{"formula": "HfZrS2TeSe", "sg": "Pm", "case": "1 + 1 superlattice", "xc": "LDA", "density of electronic states g(E) within roughly 0.4 eV on either side of the Fermi level [states/eV per atom]": 0.174}
{"formula": "SrGaSi", "sg": "Pmma", "case": "1/1 SL", "xc": "GGA-PBEsol", "density of electronic states g(E) within roughly 0.4 eV on either side of the Fermi level [states/eV per atom]": 0.417}